First-principles data

scandium telluride Sc2Te3 (P-1); r2SCAN+rVV10; mean electron effective mass 0.73 m_e
Ce2O2Te (I4/mmm); r2SCAN; mean electron effective mass 1.20 m_e
barium cadmium technetium oxide Ba3CdTc2O9 (P-3m1); r2SCAN; mean electron effective mass 2.70 m_e
KGeBrF2 (P21/m); r2SCAN+rVV10; mean electron effective mass 0.95 m_e
rubidium strontium thorium selenide Rb2SrThSe4 (P2/m); r2SCAN+rVV10; mean electron effective mass 0.79 m_e
rubidium hafnium selenide Rb2HfSe3 (Cmcm); r2SCAN+rVV10; mean electron effective mass 0.61 m_e
cesium bismuth cadmium telluride CsBiCdTe3 (Cmcm); r2SCAN+rVV10; mean electron effective mass 0.16 m_e
CsK2LiH4 (Cmcm); r2SCAN; mean electron effective mass 0.66 m_e
Ba5Bi2O9(O2) (C2); r2SCAN; mean electron effective mass 1.10 m_e
Th3P2N2 (R-3m); r2SCAN; mean electron effective mass 0.75 m_e
Rb2SbF5 (Cmcm); r2SCAN; mean electron effective mass 1.10 m_e
Rb2TaSCl5 (I4mm); r2SCAN+rVV10; mean electron effective mass 1.80 m_e
chalcopyrite LiInSe2; r2SCAN+rVV10; mean electron effective mass 0.26 m_e
cesium lithium manganese chloride Cs2LiMnCl6 (C2/m); r2SCAN+U+rVV10; mean electron effective mass 3.90 m_e
SnVSbO6 (P-31c); r2SCAN+U; mean electron effective mass 0.34 m_e
strontium silver chromium selenide SrAgCrSe3 (P2_1/m); r2SCAN; mean electron effective mass 1.40 m_e
Mg4Sb2O (I4/mmm); r2SCAN; mean electron effective mass 0.26 m_e
lead vanadium fluoride PbVF7 (P-1); r2SCAN+rVV10; mean electron effective mass 23.00 m_e
rubidium gold hydride RbAuH (Cmmm); r2SCAN+rVV10; mean electron effective mass 0.37 m_e
Cu2GaCl6 (P-1); r2SCAN+rVV10; mean electron effective mass 9.40 m_e
cesium indium vanadium fluoride Cs2InV2F7 (I4/mmm); r2SCAN+U; mean electron effective mass 0.71 m_e
silver copper indium chloride AgCuInCl6 (C2); r2SCAN; mean electron effective mass 2.90 m_e
sodium praseodymium oxide NaPrO2 (I4_1/amd); r2SCAN; mean electron effective mass 0.42 m_e
YSiF7 (P21/c); r2SCAN; mean electron effective mass 27.00 m_e